Relaxed structures from a DFT study of Sn on Ga's site in Ga3AlP4 (P-43m)

They can include metastable forms and reference structures, such as a clean host or a free molecule. Learned potentials proposed many of the starting structures, and made any amorphous part.

A periodic cell (Al6Ga17P24Sn, charge +1), relaxed in r2SCAN:
48
Lattice="-5.4595 -5.4595 5.4595 -5.4595 5.4595 5.4595 -5.4595 0 -10.9189" pbc="T T T"
P -6.902 1.29 -6.748
Ga -8.152 -2.704 -5.489
Al -5.429 -0.026 -5.431
Ga -8.222 2.756 -5.43
P -9.471 -4.169 -4.171
P -6.813 -1.374 -4.083
P -9.561 1.362 -4.084
Sn -10.916 -2.733 -2.73
Ga -8.146 0.034 -2.748
Ga -2.727 -0.01 -2.729
Ga -10.916 2.736 -2.73
P -4.091 -1.361 -1.361
P -12.272 1.362 -1.375
P -6.812 1.377 -1.358
P -9.549 4.088 -1.365
P -9.471 -1.294 -1.292
Ga -8.149 -2.754 0.035
Al -10.93 0.03 0.032
Al -5.458 -0.005 -0.003
Ga -8.183 2.731 0.005
P -9.546 -4.095 1.372
P -12.272 -1.375 1.366
P -6.816 -1.357 1.375
P -9.545 1.374 1.374
P -4.104 1.364 1.363
P -6.824 4.098 1.362
Ga -10.908 -2.733 2.732
Ga -5.466 -2.732 2.727
Ga -8.187 0.001 2.73
Ga -2.763 -0.029 2.702
Ga -10.903 2.729 2.743
Ga -5.471 2.729 2.717
Ga -13.611 -0.028 2.759
P -6.827 -4.094 4.088
P -9.56 -1.357 4.084
P -4.103 -1.375 4.095
P -12.27 1.365 4.097
P -6.83 1.375 4.086
P -4.101 4.085 4.083
Ga -8.226 -2.755 5.424
Al -5.445 0.031 5.428
Al -5.486 5.434 5.432
Al -10.916 -0.005 5.464
Ga -8.192 2.731 5.455
P -6.902 -1.295 6.751
P -9.562 1.377 6.818
P -6.825 4.088 6.825
Ga -8.226 0.034 8.207

A periodic cell (Al6Ga17P24Sn, charge -1), relaxed in r2SCAN with forces of up to 0.32 eV/Å left:
48
Lattice="-5.4595 -5.4595 5.4595 -5.4595 5.4595 5.4595 -5.4595 0 -10.9189" pbc="T T T"
P -9.567 -1.397 -6.801
P -6.951 1.256 -6.762
Ga -8.154 -2.735 -5.49
Al -10.913 0.007 -5.457
Ga -8.21 2.729 -5.452
Al -5.471 -0.01 -5.433
P -9.449 -4.258 -4.281
P -6.833 -1.356 -4.066
P -9.56 1.371 -4.088
Ga -5.455 -2.684 -2.691
Ga -13.651 0.001 -2.721
Ga -2.75 -0.001 -2.748
Ga -8.128 0.083 -2.729
Ga -10.912 2.735 -2.734
Sn -10.746 -2.767 -2.627
P -6.845 -4.071 -1.365
P -12.263 1.37 -1.383
P -6.791 1.425 -1.358
P -9.565 4.124 -1.369
P -4.097 -1.342 -1.339
P -9.355 -1.068 -1.128
Al -5.472 0.011 -0.004
Ga -8.198 2.764 0.002
Ga -8.138 -2.679 0.057
Al -10.927 0.083 0.07
P -9.557 -4.069 1.356
P -12.253 -1.373 1.361
P -6.776 -1.346 1.418
P -9.554 1.422 1.404
P -4.106 1.361 1.351
P -6.821 4.106 1.364
Ga -10.878 -2.685 2.745
Ga -13.615 -0.035 2.717
Ga -8.18 0.026 2.735
Ga -2.782 -0.033 2.711
Ga -5.452 2.712 2.713
Ga -5.445 -2.76 2.761
P -6.84 -4.106 4.078
P -9.529 -1.333 4.107
P -6.816 1.382 4.107
P -4.096 4.064 4.069
Al -10.933 0.015 5.449
Al -5.489 5.411 5.403
Ga -8.177 -2.755 5.465
Ga -8.191 2.722 5.466
P -6.838 -1.356 6.805
P -9.557 1.367 6.821
P -6.83 4.08 6.823

A periodic cell (Al12Ga35P48Sn, charge +1), relaxed in r2SCAN:
96
Lattice="5.4595 10.9189 5.4595 5.4595 5.4595 -10.9189 -5.4595 10.9189 -5.4595" pbc="T T T"
P 1.364 15.01 -12.285
Ga 2.735 13.648 -10.914
Al 0.023 16.346 -10.884
Ga 2.768 19.086 -10.881
P 4.011 9.633 -9.632
P 1.348 12.296 -9.566
P 4.094 15.017 -9.555
P -1.375 15.01 -9.548
P 1.364 17.746 -9.549
P 4.103 20.483 -9.546
Sn 5.459 8.195 -8.188
Ga 2.691 10.961 -8.168
Ga -0.001 13.653 -8.189
Ga 5.46 13.654 -8.189
Ga 2.735 16.376 -8.183
Ga 5.458 19.103 -8.19
Ga 2.728 21.839 -8.184
Ga 5.458 24.56 -8.19
P 1.359 9.557 -6.828
P -1.353 12.277 -6.834
P 4.096 12.289 -6.823
P 1.365 15.014 -6.827
P 6.822 15.018 -6.826
P 4.095 17.746 -6.823
P 1.364 20.475 -6.826
P 6.813 20.48 -6.836
P 4.093 23.206 -6.823
P 4.019 6.751 -6.748
P 6.906 9.633 -6.747
Al 0.002 10.921 -5.455
Ga 8.184 13.648 -5.466
Ga -2.692 13.672 -5.497
Ga 2.727 13.653 -5.455
Al 0.008 16.379 -5.462
Al 5.451 16.372 -5.463
Ga 2.728 19.108 -5.461
Ga 8.152 19.085 -5.497
Al 5.45 21.834 -5.462
Ga 2.692 8.212 -5.423
Al 5.441 10.953 -5.423
P -4.019 12.213 -4.171
P 1.35 6.819 -4.088
P -1.36 9.549 -4.101
P 4.092 9.557 -4.09
P 1.364 12.285 -4.098
P 6.827 12.297 -4.084
P -1.36 15.017 -4.095
P 4.092 15.016 -4.093
P 9.552 15.01 -4.096
P 1.365 17.743 -4.1
P 6.813 17.745 -4.099
P 4.092 20.474 -4.097
Ga 8.152 16.346 -2.754
Ga 2.732 5.466 -2.728
Ga 0.001 8.192 -2.727
Ga 5.459 8.191 -2.723
Ga -2.694 10.888 -2.703
Ga 2.727 10.926 -2.723
Ga 0.008 13.649 -2.729
Ga 5.449 13.649 -2.724
Ga -2.689 16.42 -2.75
Ga 2.729 16.381 -2.73
Ga 0.008 19.11 -2.739
Ga 5.45 19.108 -2.731
Ga 2.729 21.84 -2.737
P 1.362 4.097 -1.37
P -1.371 6.834 -1.374
P 4.097 6.823 -1.363
P 1.366 9.555 -1.367
P -1.354 12.284 -1.361
P 4.095 12.282 -1.361
P 1.366 15.015 -1.368
P 6.814 15.009 -1.361
P 4.097 17.743 -1.365
P -1.346 17.756 -1.358
P 1.372 20.47 -1.375
Al 0.019 5.493 -0.032
Ga 2.736 8.193 -0.004
Al 0.01 10.913 0.006
Al 5.459 10.915 0
Ga 2.73 13.649 -0.002
Ga 8.185 13.644 0
Al 0.01 16.375 0
Al 5.451 16.375 0
Ga 2.73 19.104 -0.004
P 1.364 6.831 1.363
P 4.095 9.556 1.364
P 1.365 12.288 1.363
P 6.819 12.284 1.363
P 4.09 15.015 1.365
P 1.364 17.748 1.361
Ga 2.726 10.916 2.723
Ga 5.458 13.649 2.722
Ga 2.728 16.379 2.724
P 4.095 12.284 4.089
Al 5.439 10.886 5.426

A periodic cell (Al12Ga35P48Sn, charge -1), relaxed in r2SCAN:
96
Lattice="5.4595 10.9189 5.4595 5.4595 5.4595 -10.9189 -5.4595 10.9189 -5.4595" pbc="T T T"
Ga -0.005 13.659 -13.655
P 1.353 15.047 -12.304
P 4.057 17.772 -12.301
P 4.089 12.268 -12.247
Ga 2.766 8.174 -10.891
Al 0.018 10.914 -10.924
Al 5.464 10.889 -10.891
Ga -2.722 13.646 -10.909
Ga 2.721 13.659 -10.934
Al -0.025 16.372 -10.909
Al 5.433 16.398 -10.937
Ga 2.754 19.159 -10.894
P 1.398 12.271 -9.575
P 4.091 15.024 -9.567
P 6.809 17.748 -9.565
P 1.353 17.771 -9.584
P 4.156 9.498 -9.503
P -1.351 14.997 -9.537
P 4.134 20.489 -9.515
Ga 0.001 8.186 -8.189
Ga -2.712 10.923 -8.188
Ga 2.766 10.897 -8.194
Ga 0.043 13.622 -8.216
Ga 5.459 13.654 -8.189
Ga 2.723 16.392 -8.211
Ga 5.483 19.109 -8.163
Ga 2.735 21.847 -8.177
Sn 5.692 7.961 -7.987
P -1.314 12.284 -6.86
P 1.358 9.569 -6.838
P 4.088 12.303 -6.825
P 1.367 15.023 -6.848
P 6.826 15.015 -6.829
P 4.094 17.741 -6.828
P 1.364 20.477 -6.83
P 6.854 20.465 -6.806
P 4.106 23.209 -6.817
P 3.846 6.698 -6.653
P 6.963 9.812 -6.669
Ga -2.665 13.659 -5.551
Ga -2.716 8.185 -5.465
Al 0.002 10.914 -5.463
Ga 8.191 13.641 -5.461
Ga 2.722 13.662 -5.464
Al 0 16.367 -5.482
Al 5.454 16.369 -5.464
Ga 2.736 19.11 -5.466
Al 0.009 5.469 -5.449
Ga 2.638 8.211 -5.401
Al 5.447 11.002 -5.407
P -3.916 12.119 -4.381
P -1.325 9.52 -4.099
P 4.079 9.572 -4.104
P 1.354 12.296 -4.101
P -1.374 15.027 -4.107
P 4.096 15.008 -4.09
P 9.551 15.033 -4.105
P 1.376 17.721 -4.132
P 6.812 17.741 -4.104
P 4.105 20.476 -4.107
P 1.33 6.828 -4.05
P 6.824 12.323 -4.049
Ga -2.698 10.894 -2.775
Ga 0.043 19.089 -2.76
Ga -2.724 5.46 -2.723
Ga 2.733 5.456 -2.735
Ga -0.012 8.161 -2.684
Ga 5.453 8.199 -2.741
Ga 2.711 10.921 -2.728
Ga 5.444 13.642 -2.684
Ga -0.007 13.659 -2.733
Ga 8.121 16.341 -2.729
Ga 2.736 16.376 -2.736
P 1.365 4.101 -1.376
P 4.094 6.831 -1.372
P 1.348 9.569 -1.36
P 1.363 15.021 -1.368
P 4.101 17.738 -1.368
P -1.319 17.773 -1.363
P 1.39 20.438 -1.412
P 4.071 12.271 -1.349
P 6.799 14.993 -1.341
Al 0.007 21.779 -0.09
Ga 2.728 8.198 -0.01
Al 5.459 10.913 0.002
Ga 2.725 13.652 0.005
Al 0.015 16.384 0.008
P 1.362 6.842 1.353
P 4.1 9.548 1.361
P 6.827 12.278 1.362
P 4.096 15.016 1.366
P 1.371 17.754 1.369
Ga 2.776 5.538 2.719
Ga 2.723 10.918 2.714
Ga 5.467 13.642 2.726
P 4.093 12.278 4.077

A periodic cell (Al6Ga17P24Sn, net moment 1 μB), relaxed in HSE06:
48
Lattice="-5.4595 -5.4595 5.4595 -5.4595 5.4595 5.4595 -5.4595 0 -10.9189" pbc="T T T"
P -6.901 1.287 -6.755
Ga -8.158 -2.692 -5.487
Al -5.443 -0.025 -5.438
Ga -8.217 2.765 -5.442
P -9.465 -4.179 -4.179
P -6.814 -1.369 -4.08
P -9.559 1.37 -4.09
P -4.093 1.364 -4.092
Ga -8.153 0.035 -2.752
Sn -10.916 -2.701 -2.744
Ga -2.727 -0.003 -2.732
Ga -10.919 2.752 -2.736
P -4.091 -1.363 -1.363
P -12.274 1.372 -1.379
P -6.813 1.381 -1.362
P -9.554 4.096 -1.366
P -9.468 -1.276 -1.282
Ga -8.154 -2.755 0.032
Al -10.938 0.035 0.023
Al -5.46 0.002 -0.009
Ga -8.186 2.73 -0.002
P -12.269 -1.371 1.359
P -6.817 -1.355 1.37
P -1.37 -1.361 1.36
P -9.55 1.382 1.37
P -4.105 1.364 1.356
P -6.824 4.095 1.356
Ga -10.911 -2.735 2.726
Ga -5.473 -2.732 2.725
Ga -8.189 0.013 2.726
Ga -2.764 -0.031 2.705
Ga -10.908 2.726 2.744
Ga -5.468 2.728 2.709
Ga -13.613 -0.032 2.751
P -6.828 -4.095 4.088
P -9.561 -1.358 4.079
P -4.113 -1.369 4.092
P -12.273 1.365 4.1
P -6.829 1.381 4.082
P -4.103 4.093 4.076
Ga -8.228 -2.755 5.421
Al -5.443 0.034 5.429
Al -5.478 5.433 5.432
Al -10.915 0.001 5.462
Ga -8.192 2.729 5.454
P -6.917 -1.273 6.734
P -9.568 1.384 6.816
Ga -8.225 0.038 8.206

A periodic cell (Al6Ga17P24Sn, charge +1), relaxed in DD-RSH-CAM:
48
Lattice="-5.4595 -5.4595 5.4595 -5.4595 5.4595 5.4595 -5.4595 0 -10.9189" pbc="T T T"
P -6.888 1.295 -6.756
Ga -8.156 -2.706 -5.485
Al -5.434 -0.024 -5.432
Ga -8.219 2.754 -5.435
P -9.484 -4.166 -4.162
P -6.812 -1.37 -4.085
P -9.563 1.36 -4.091
P -4.094 1.359 -4.092
P -12.277 4.093 -4.097
Sn -10.917 -2.73 -2.731
Ga -8.152 0.032 -2.746
Ga -2.728 -0.01 -2.73
Ga -10.916 2.734 -2.73
P -4.094 -1.358 -1.356
P -12.27 1.36 -1.369
P -6.807 1.372 -1.358
P -9.556 4.095 -1.362
P -9.485 -1.3 -1.294
Ga -8.152 -2.754 0.035
Al -10.928 0.031 0.03
Al -5.457 -0.003 -0.003
Ga -8.184 2.73 0
P -12.266 -1.371 1.358
P -6.811 -1.354 1.37
P -9.548 1.372 1.37
P -4.104 1.361 1.36
P -6.821 4.1 1.357
Ga -10.908 -2.731 2.731
Ga -5.466 -2.732 2.729
Ga -8.187 0 2.73
Ga -2.761 -0.029 2.703
Ga -10.904 2.729 2.743
Ga -5.47 2.729 2.716
Ga -13.611 -0.031 2.757
P -6.821 -4.101 4.093
P -9.563 -1.353 4.091
P -4.107 -1.37 4.101
P -12.27 1.362 4.1
P -6.824 1.371 4.09
P -4.104 4.089 4.086
Ga -8.222 -2.754 5.424
Al -5.447 0.03 5.431
Al -5.482 5.435 5.433
Al -10.918 -0.003 5.464
Ga -8.19 2.73 5.458
P -6.891 -1.299 6.755
P -9.567 1.372 6.817
Ga -8.224 0.032 8.206

A periodic cell (Al6Ga17P24Sn, charge -1), relaxed in DD-RSH-CAM:
48
Lattice="-5.4595 -5.4595 5.4595 -5.4595 5.4595 5.4595 -5.4595 0 -10.9189" pbc="T T T"
P -6.815 -1.357 -9.557
P -9.567 -1.362 -6.81
P -6.874 1.294 -6.753
Ga -8.151 -2.681 -5.475
Al -10.883 0.035 -5.466
Al -5.439 -0.025 -5.429
Ga -8.198 2.779 -5.44
P -9.461 -4.182 -4.171
P -6.803 -1.356 -4.07
P -9.547 1.375 -4.087
P -4.089 1.362 -4.083
Sn -10.894 -2.669 -2.736
Ga -5.439 -2.724 -2.699
Ga -13.671 0.04 -2.694
Ga -8.152 0.027 -2.739
Ga -2.719 0.007 -2.724
Ga -10.905 2.768 -2.728
P -12.258 1.376 -1.366
P -4.088 -1.354 -1.344
P -9.467 -1.259 -1.254
P -6.803 1.382 -1.348
P -9.548 4.108 -1.344
Ga -8.143 -2.749 0.048
Al -10.934 0.033 0.033
Al -5.457 0.014 0
Ga -8.174 2.735 0.016
P -12.251 -1.361 1.371
P -6.803 -1.348 1.379
P -9.552 1.382 1.378
P -4.1 1.358 1.366
P -6.805 4.103 1.362
Ga -10.896 -2.729 2.745
Ga -5.463 -2.74 2.738
Ga -8.182 0.027 2.735
Ga -2.744 -0.027 2.722
Ga -5.459 2.716 2.72
Ga -13.607 -0.041 2.759
P -6.811 -4.099 4.107
P -9.55 -1.349 4.099
P -12.264 1.366 4.113
P -6.812 1.376 4.105
P -4.101 4.097 4.089
Ga -8.216 -2.766 5.434
Al -10.909 0.014 5.468
Ga -8.186 2.721 5.463
Al -5.457 5.435 5.452
P -6.902 -1.266 6.745
P -9.564 1.382 6.826

A periodic cell (Al6Ga17P24Sn, net moment 1 μB), relaxed in DD-RSH-CAM:
48
Lattice="-5.4595 -5.4595 5.4595 -5.4595 5.4595 5.4595 -5.4595 0 -10.9189" pbc="T T T"
P -6.889 1.293 -6.762
Ga -8.16 -2.695 -5.486
Al -5.445 -0.024 -5.441
Ga -8.213 2.767 -5.446
P -9.483 -4.171 -4.172
P -6.814 -1.364 -4.085
P -9.561 1.369 -4.098
P -4.097 1.358 -4.097
Ga -8.159 0.032 -2.752
Sn -10.914 -2.699 -2.736
Ga -2.728 -0.001 -2.733
Ga -10.914 2.752 -2.735
P -4.1 -1.354 -1.359
P -12.271 1.369 -1.377
P -6.811 1.378 -1.362
P -9.554 4.1 -1.36
P -9.482 -1.282 -1.286
Ga -8.156 -2.755 0.03
Al -10.939 0.031 0.02
Al -5.463 0.008 -0.006
Ga -8.186 2.727 0.001
P -6.82 4.104 1.348
P -12.264 -1.369 1.358
P -6.816 -1.352 1.366
P -9.559 1.374 1.366
P -4.105 1.362 1.356
Ga -10.906 -2.734 2.728
Ga -5.471 -2.731 2.724
Ga -13.618 -0.031 2.746
Ga -8.188 0.016 2.726
Ga -2.759 -0.033 2.705
Ga -10.908 2.729 2.743
Ga -5.474 2.726 2.707
P -6.821 -4.098 4.091
P -4.113 -1.367 4.098
P -9.562 -1.35 4.084
P -12.274 1.363 4.097
P -6.823 1.376 4.091
P -4.11 4.091 4.077
Ga -8.225 -2.754 5.421
Al -5.443 0.029 5.435
Al -5.475 5.433 5.433
Al -10.916 0.009 5.458
Ga -8.195 2.731 5.451
P -6.902 -1.284 6.744
P -9.568 1.379 6.816
P -6.821 4.097 6.814
Ga -8.223 0.031 8.207

A periodic cell (Al6Ga17P24Sn, charge +1), relaxed in HSE06:
48
Lattice="-5.4595 -5.4595 5.4595 -5.4595 5.4595 5.4595 -5.4595 0 -10.9189" pbc="T T T"
P -6.902 1.29 -6.748
Ga -8.152 -2.704 -5.489
Al -5.429 -0.026 -5.431
Ga -8.222 2.756 -5.43
P -9.471 -4.169 -4.171
P -6.813 -1.374 -4.083
P -9.561 1.362 -4.084
Sn -10.916 -2.733 -2.73
Ga -8.146 0.034 -2.748
Ga -2.727 -0.01 -2.729
Ga -10.916 2.736 -2.73
P -4.091 -1.361 -1.361
P -12.272 1.362 -1.375
P -6.812 1.377 -1.358
P -9.549 4.088 -1.365
P -9.471 -1.294 -1.292
Ga -8.149 -2.754 0.035
Al -10.93 0.03 0.032
Al -5.458 -0.005 -0.003
Ga -8.183 2.731 0.005
P -9.546 -4.095 1.372
P -12.272 -1.375 1.366
P -6.816 -1.357 1.375
P -9.545 1.374 1.374
P -4.104 1.364 1.363
P -6.824 4.098 1.362
Ga -10.908 -2.733 2.732
Ga -5.466 -2.732 2.727
Ga -8.187 0.001 2.73
Ga -2.763 -0.029 2.702
Ga -10.903 2.729 2.743
Ga -5.471 2.729 2.717
Ga -13.611 -0.028 2.759
P -6.827 -4.094 4.088
P -9.56 -1.357 4.084
P -4.103 -1.375 4.095
P -12.27 1.365 4.097
P -6.83 1.375 4.086
P -4.101 4.085 4.083
Ga -8.226 -2.755 5.424
Al -5.445 0.031 5.428
Al -5.486 5.434 5.432
Al -10.916 -0.005 5.464
Ga -8.192 2.731 5.455
P -6.902 -1.295 6.751
P -9.562 1.377 6.818
P -6.825 4.088 6.825
Ga -8.226 0.034 8.207

A periodic cell (Al6Ga17P24Sn, charge -1), relaxed in HSE06:
48
Lattice="-5.4595 -5.4595 5.4595 -5.4595 5.4595 5.4595 -5.4595 0 -10.9189" pbc="T T T"
P -6.819 -1.359 -9.552
P -9.562 -1.365 -6.81
P -6.879 1.29 -6.756
Ga -8.148 -2.687 -5.476
Al -10.888 0.034 -5.465
Al -5.443 -0.025 -5.428
Ga -8.195 2.775 -5.443
P -9.448 -4.201 -4.186
P -6.813 -1.357 -4.064
P -9.543 1.376 -4.085
Sn -10.881 -2.68 -2.743
Ga -5.443 -2.722 -2.698
Ga -13.674 0.04 -2.695
Ga -8.151 0.034 -2.733
Ga -2.721 0.004 -2.723
Ga -10.904 2.765 -2.73
P -12.26 1.378 -1.372
P -6.803 1.39 -1.35
P -9.547 4.108 -1.352
P -6.811 -4.089 -1.349
P -4.088 -1.358 -1.345
P -9.456 -1.251 -1.245
Al -10.931 0.041 0.038
Al -5.46 0.012 0.003
Ga -8.178 2.736 0.013
Ga -8.144 -2.743 0.051
P -9.544 -4.094 1.379
P -12.252 -1.367 1.371
P -6.803 -1.354 1.389
P -9.548 1.392 1.386
P -4.098 1.362 1.366
P -6.81 4.095 1.366
Ga -10.896 -2.729 2.742
Ga -5.459 -2.738 2.742
Ga -8.182 0.027 2.735
Ga -2.746 -0.025 2.723
Ga -5.457 2.717 2.72
Ga -13.603 -0.041 2.754
P -6.817 -4.093 4.101
P -9.548 -1.353 4.095
P -6.817 1.382 4.101
P -4.097 4.091 4.085
Ga -8.215 -2.759 5.438
Al -5.461 5.431 5.444
Al -10.912 0.012 5.468
Ga -8.187 2.724 5.465
P -6.909 -1.268 6.752
P -9.563 1.386 6.828

A periodic cell (Al6Ga17P24Sn, atomic moments summing to 0.3 μB), relaxed in HSE06:
48
Lattice="-5.4595 -5.4595 5.4595 -5.4595 5.4595 5.4595 -5.4595 0 -10.9189" pbc="T T T"
P -6.901 1.287 -6.755
Ga -8.158 -2.692 -5.487
Al -5.443 -0.025 -5.438
Ga -8.217 2.765 -5.442
P -9.465 -4.179 -4.179
P -6.814 -1.369 -4.08
P -9.559 1.37 -4.09
P -4.093 1.364 -4.092
Ga -8.153 0.035 -2.752
Sn -10.916 -2.701 -2.744
Ga -2.727 -0.003 -2.732
Ga -10.919 2.752 -2.736
P -4.091 -1.363 -1.363
P -12.274 1.372 -1.379
P -6.813 1.381 -1.362
P -9.554 4.096 -1.366
P -9.468 -1.276 -1.282
Ga -8.154 -2.755 0.032
Al -10.938 0.035 0.023
Al -5.46 0.002 -0.009
Ga -8.186 2.73 -0.002
P -12.269 -1.371 1.359
P -6.817 -1.355 1.37
P -1.37 -1.361 1.36
P -9.55 1.382 1.37
P -4.105 1.364 1.356
P -6.824 4.095 1.356
Ga -10.911 -2.735 2.726
Ga -5.473 -2.732 2.725
Ga -8.189 0.013 2.726
Ga -2.764 -0.031 2.705
Ga -10.908 2.726 2.744
Ga -5.468 2.728 2.709
Ga -13.613 -0.032 2.751
P -6.828 -4.095 4.088
P -9.561 -1.358 4.079
P -4.113 -1.369 4.092
P -12.273 1.365 4.1
P -6.829 1.381 4.082
P -4.103 4.093 4.076
Ga -8.228 -2.755 5.421
Al -5.443 0.034 5.429
Al -5.478 5.433 5.432
Al -10.915 0.001 5.462
Ga -8.192 2.729 5.454
P -6.917 -1.273 6.734
P -9.568 1.384 6.816
Ga -8.225 0.038 8.206

A periodic cell (Al6Ga17P24Sn, charge +1), relaxed in DD-RSH-CAM:
48
Lattice="-5.4595 -5.4595 5.4595 -5.4595 5.4595 5.4595 -5.4595 0 -10.9189" pbc="T T T"
P -6.903 1.304 -6.752
Ga -8.17 -2.639 -5.466
Ga -8.206 2.821 -5.454
Al -5.451 -0.006 -5.423
P -9.47 -4.155 -4.164
P -6.823 -1.334 -4.062
P -4.095 1.331 -4.071
P -9.56 1.399 -4.116
P -12.252 4.1 -4.109
Sn -10.917 -2.723 -2.73
Ga -2.728 -0.082 -2.732
Ga -8.173 0.098 -2.74
Ga -10.918 2.733 -2.73
Ga -5.451 2.726 -2.725
P -4.125 -1.363 -1.354
P -9.476 -1.293 -1.293
P -12.273 1.398 -1.343
P -6.825 1.402 -1.336
P -9.581 4.097 -1.349
Ga -8.173 -2.827 0.008
Al -10.916 0.05 0.027
Al -5.477 0.004 0.003
Ga -8.208 2.759 0.027
P -6.822 -1.397 1.336
P -12.242 -1.363 1.352
P -4.099 1.321 1.387
P -9.538 1.356 1.39
P -6.789 4.095 1.352
Ga -5.467 -2.735 2.725
Ga -13.633 -0.084 2.739
Ga -8.187 -0.085 2.73
Ga -2.742 -0.084 2.722
Ga -10.921 2.72 2.732
Ga -5.454 2.721 2.728
P -6.82 -4.13 4.072
P -9.552 -1.397 4.123
P -4.133 -1.364 4.109
P -12.274 1.32 4.074
P -6.835 1.355 4.071
Al -5.458 0.05 5.436
Ga -8.161 2.767 5.426
Ga -8.202 -2.827 5.45
Al -10.894 0.005 5.459
P -6.9 -1.293 6.754
P -9.546 1.408 6.794
Ga -8.204 0.099 8.198
P -9.552 -1.332 9.521
Al -10.921 -0.004 10.885

A periodic cell (Al6Ga17P24Sn, charge -1), relaxed in DD-RSH-CAM with forces of up to 0.12 eV/Å left:
48
Lattice="-5.4595 -5.4595 5.4595 -5.4595 5.4595 5.4595 -5.4595 0 -10.9189" pbc="T T T"
P -6.899 1.27 -6.741
Ga -8.16 -2.639 -5.458
Ga -8.187 2.834 -5.46
Al -10.877 0.018 -5.44
Al -5.436 -0.001 -5.405
P -9.453 -4.19 -4.177
P -9.538 1.404 -4.111
P -6.815 -1.321 -4.048
Sn -10.911 -2.715 -2.728
Ga -5.461 -2.73 -2.708
Ga -2.727 -0.072 -2.72
Ga -13.671 0.082 -2.703
Ga -8.164 0.099 -2.732
Ga -10.915 2.737 -2.727
P -9.586 4.117 -1.351
P -4.095 -1.396 -1.325
P -9.486 -1.237 -1.286
P -12.268 1.386 -1.341
P -6.798 1.408 -1.326
Ga -8.155 -2.685 0.016
Al -10.919 0.047 0.038
Al -5.448 0.013 0.007
Ga -8.179 2.81 0
P -9.514 -4.094 1.38
P -12.228 -1.359 1.369
P -6.811 -1.326 1.385
P -4.087 1.331 1.388
P -9.541 1.42 1.361
P -6.778 4.101 1.357
Ga -10.89 -2.732 2.742
Ga -5.475 -2.733 2.737
Ga -13.629 -0.089 2.742
Ga -2.731 -0.097 2.725
Ga -8.185 0.086 2.736
Ga -5.445 2.721 2.721
P -6.811 -4.132 4.09
P -9.519 -1.36 4.101
P -4.121 -1.374 4.117
P -12.289 1.356 4.102
P -6.779 1.367 4.109
Ga -8.194 -2.824 5.449
Al -10.902 0.011 5.44
Ga -8.184 2.646 5.462
Al -5.457 5.433 5.455
P -6.903 -1.283 6.763
P -9.589 1.377 6.826
P -6.81 4.064 6.806
P -9.555 -1.337 9.534

A periodic cell (Al6Ga17P24Sn, atomic moments summing to 0.3 μB), relaxed in DD-RSH-CAM with forces of up to 0.14 eV/Å left:
48
Lattice="-5.4595 -5.4595 5.4595 -5.4595 5.4595 5.4595 -5.4595 0 -10.9189" pbc="T T T"
P -6.906 1.287 -6.751
Ga -8.177 -2.64 -5.468
Ga -8.2 2.823 -5.459
Al -5.46 -0.02 -5.433
P -9.467 -4.176 -4.178
P -6.831 -1.336 -4.066
P -4.098 1.324 -4.081
P -9.559 1.392 -4.123
P -12.25 4.11 -4.098
Sn -10.918 -2.723 -2.735
Ga -5.469 -2.737 -2.729
Ga -2.728 -0.078 -2.736
Ga -8.176 0.091 -2.744
Ga -10.918 2.729 -2.733
P -4.136 -1.358 -1.362
P -9.581 4.101 -1.363
P -9.473 -1.293 -1.294
P -12.277 1.392 -1.349
P -6.816 1.398 -1.346
Ga -8.171 -2.824 0.012
Al -10.924 0.031 0.008
Al -5.491 -0.003 0.009
Ga -8.184 2.773 -0.004
P -9.559 1.4 1.346
P -6.784 4.093 1.346
P -12.237 -1.369 1.35
P -6.851 -1.368 1.364
P -4.108 1.318 1.38
Ga -10.899 -2.736 2.732
Ga -5.476 -2.735 2.72
Ga -13.632 -0.089 2.728
Ga -2.745 -0.087 2.728
Ga -8.19 0.074 2.726
Ga -5.452 2.722 2.725
P -6.822 -4.134 4.072
P -9.526 -1.37 4.089
P -4.142 -1.367 4.105
P -12.274 1.32 4.075
P -6.828 1.406 4.111
Ga -8.208 -2.826 5.443
Al -10.886 -0.001 5.444
Al -5.46 0.034 5.442
Al -5.458 5.443 5.422
Ga -8.191 2.806 5.454
P -6.908 -1.293 6.747
P -9.557 1.407 6.792
Ga -8.203 0.093 8.195
P -9.549 -1.335 9.517
